When La2Rh2Pd2BiSbAs2 (space group P4mm) (1/1 SL) is calculated with vdW-DF-C09, the density of states within about 0.4 eV of the Fermi energy is 0.453 states/eV per atom. When 3R-tantalum(IV) selenide (space group R3m) is calculated with r2SCAN+D3(BJ), the density of states within about 0.4 eV of the Fermi energy is 0.626 states/eV per atom. When TaMnO2F4 (space group P4/mmm) (2 + 2 superlattice) is calculated with r²SCAN (remark: not the ground state), the mean atomic volume is 14.8 A^3/atom. When BaSrSb4 (space group Pm) (1 + 1 superlattice) is calculated with r²SCAN, the E_f is -0.85 eV per atom. We ran r²SCAN on ordered Ta2.5Nb2.5Mn (space group Pmmm) (1/1 SL) and found that its density is 12.20 g/cm³, its mean nearest-neighbour distance is 2.716 Å, its lattice parameter along the a axis is 3.217 Å, its b-axis lattice constant is 4.616 Å, its lattice parameter c is 13.55 Å and its average distance between Nb and its 14 nearest neighbours is 2.986 Å. We ran HSE on Pd4NiCu3 (space group P4/mmm) (remark: doubtful: it includes the strain energy of another functional's geometry) and found that its E_f is -0.22 eV per atom. We ran PET-OMat-S (machine-learned potential) on body-centered tetragonal indium metal (remark: doubtful) and found that its elastic stiffness constant C11 is 43.34 GPa, its elastic stiffness constant C12 is 35.17 GPa, its elastic stiffness constant C13 is 35.26 GPa, its elastic stiffness constant C33 is 43.41 GPa and its elastic stiffness constant C44 is -0.17 GPa. Experiment gives it a C11 of 44.5 GPa (single crystal, 293 K), a C12 of 40 GPa (single crystal), a C13 of 41.51 GPa (tetragonal, single crystal, 300 K, adiabatic), a C33 of 44.4 GPa (single crystal, 293 K) and a C44 of 6.51 GPa (tetragonal, single crystal). We ran GGA-PBEsol on RbEuO2 (space group R-3m) and found that its net magnetic moment μ is 1.50 μ_B/atom. We ran HSE on bismuth orthoniobate (space group Cmc2_1) and found that its median optical transition energy is 7.589 eV. We ran r2SCAN+rVV10 on ordered SnSe0.5S0.5 (space group P-1) (4/4 SL) and found that its mean atomic volume is 25.6 A^3/atom. We ran GGA-PBEsol on TaCoNiAl (space group F-43m) (1/1 SL) and found that its density of states within about 0.4 eV of the Fermi energy is 0.880 states/eV per atom, its Hill shear modulus is 51.31 GPa, its aggregate Young's modulus Y (VRH) is 142.8 GPa, its Γ-point frequency of the computational cell's topmost phonon branch is 312.1 cm⁻¹, its ν (Hill average) is 0.391 and its longitudinal wave velocity of the polycrystalline aggregate is 5.214 km s⁻¹. When MoTaO4 (space group P2/m) is calculated with RPA@r2SCAN, the E_f is -2.13 eV per atom. We ran r2SCAN+D3(BJ) on ordered Cd0.5Hg0.5O (space group Pmma) (1/1 SL) and found that its average distance between Cd and its 2 nearest neighbours is 2.369 Å. When Ni2Sn3 (space group P-3m1) is calculated with PET-OMat-S (machine-learned potential), the bulk modulus is 79 GPa. We ran GGA-PBEsol on PdPtB (space group Pmn2_1) (1/1 SL) and found that its density of states within about 0.4 eV of the Fermi energy is 0.272 states/eV per atom, its Hill shear modulus is 47.42 GPa, its aggregate Young's modulus Y (VRH) is 132.7 GPa, its Γ-point frequency of the computational cell's topmost phonon branch is 609.3 cm⁻¹, its ν (Hill average) is 0.400 and its longitudinal wave velocity of the polycrystalline aggregate is 4.561 km s⁻¹. We ran rVV10 on Hf2AuAl (space group I4/mmm) (remark: doubtful: it includes the strain energy of another functional's geometry) and found that its E_f is -0.37 eV per atom.